First-principles data

When YScCSe [P63mc] is calculated with DFT (PBEsol), the density of states within about 0.2 eV of the Fermi level is 0.088 states/eV per atom, the shear modulus (Hill average) is 75.81 GPa, the Young's modulus (Hill average) is 186.0 GPa, the elastic constant C11 is 203.1 GPa, the elastic constant C12 is 68.34 GPa and the elastic constant C13 is 61.74 GPa. When a neutral Y antisite on the Al site (YAl) (site 2 of 3) in Al₉Y₂Ca [R3̄m] (48-atom host supercell, chemical potentials taken from the elemental phases) is calculated with HSE06 hybrid DFT (remark: doubtful: it includes the strain energy of another functional's geometry), the defect formation energy is -0.02 eV. When a neutral Ca vacancy in Ca2MgPt4Al3 [P-4m2] (40-atom cell, from the pure elements) is calculated with DFT-LDA (remark: doubtful: it includes the strain energy of another functional's geometry), the defect formation energy is 3.43 eV. When D019 Co₃Mo [P6₃/mmc] is calculated with DFT-LDA, the density of states within about 0.4 eV of the Fermi level is 0.932 states/eV per atom, the spin polarisation near the Fermi level is -2.37 % and the largest spin moment on one atom is 0.248 μB.